Calculated properties

When InAu2Bi (Pmmn) is calculated with SevenNet-0 (machine-learned potential) (remark: doubtful: it relaxed to a cell whose proportions differ from the given one's by over 8%; without LO-TO splitting), the highest zone-center phonon frequency is 137 cm⁻¹.
When Hg₂ZnCdSe₃Te (Cm) is calculated with Stillinger-Weber (force field), the volume is 28.0 Å³ per atom.
When PtTi₂W (P4/mmm) is calculated with PET-OMAD-S (machine-learned potential), the elastic constant C44 is 71.49 GPa, the Poisson's ratio (Hill average) is 0.336, the longitudinal speed of sound in a polycrystal is 4.702 km/s, the transverse speed of sound in a polycrystal is 2.335 km/s and the elastic Debye temperature is 314.8 K.
We ran GGA-PBEsol on Cd5MgSSe5 (R3) and found that its mean electron effective mass is 0.09 electron masses.
We ran PET-MAD-S 1.6 (machine-learned potential) on Bi₃GaHf₂ (P-4m2) ((001)-plane biaxial strain: -4.5%, cell clamped out of plane) and found that its energy relative to the unstrained cell is 64.29 meV/atom and its mean in-plane stress, positive in tension is -10.96 GPa.
We ran rev-vdW-DF2 on Ni₂Pt₂Co (I4mm) and found that its net magnetic moment is 0.73 μB per atom.
We ran GGA-PBEsol on Sc3AlO6 (P-3m1) and found that its bulk modulus is 176 GPa.
We ran DFT-LDA on InAlGaAs2Sb (Cm) and found that its energy of mixing from InGa2As2Sb and InAl2As2Sb in the Cm structure is 7.885 meV/atom.
We ran evGW@r²SCAN on InSbSe₃ (Cmc2₁) and found that its computed band gap is 0.72 eV. Experiment gives InSbSe3 (α, orthorhombic) a band gap of 1.1 eV.
When calcium metavanadate (CaV₂O₆) (C2/m) is calculated with MACE-MPA-0 (machine-learned potential) (remark: doubtful: it relaxed to a cell whose proportions differ from the given one's by over 8%), the volume is 16.2 Å³ per atom.
When ZrHf₃N₃ (R3m) is calculated with GGA-PBEsol, the lowest optical phonon at the zone centre (negative if imaginary) is 44.09 cm⁻¹.
When 4H-zinc monosulfide (under +6.75% shear between [1-100] and [11-20]) is calculated with optB88-vdW, the energy relative to the unstrained cell is 8.910 meV/atom and the shear stress is 2.099 GPa.